First-principles data

compound	symmetry	functional	result
sodium beryllium oxide Na₂BeO₂	P2₁/c	DFT (r2SCAN)	electron mass (at 25° from [101]) 0.48 m_e; electron mass (along b) 0.49 m_e; electron mass (at 5° from [10−1]) 0.57 m_e
C₁₈H₁₄ClNO₄	P-1	r²SCAN+rVV10	electron mass (at 13° from the normal to the bc plane) 42 m_e